We ran DFT-r2SCAN on Cd5Mn2Fe8Ga6S28 [P1] and found that its bulk modulus B_0 is 39 GPa. We ran r²SCAN+U on ZnSnMo2O6 [R3] and found that its bulk modulus B_0 is 170 GPa.